Computed values

I41md NbAs(103) on C2/m Al2O3(100) by r2SCAN+rVV10 with HSE06 band edges (remark: this method failed a lab check: a barrier's change between two metals on one substrate) → electron barrier height 3.52 eV, hole barrier height 3.12 eV
Fm-3m Ag(111) on R-3m NaYS2(0001), lattice match 2 by r2SCAN+rVV10 with HSE06 band edges (remark: this method failed a lab check: a barrier's change between two metals on one substrate) → electron barrier height 2.08 eV, hole barrier height 1.10 eV
Mo(110)/Si-terminated La2SiO5(010) (X1 oxyorthosilicate structure) by r2SCAN+rVV10 with HSE06 band edges → electron barrier height 1.87 eV
P6/mmm ScB2(11-20) on I-4 Cu2ZnSnS4(100) by r2SCAN+rVV10 with HSE06 band edges (remark: this method failed a lab check: a barrier's change between two metals on one substrate) → electron barrier height 0.489 eV, hole barrier height 0.841 eV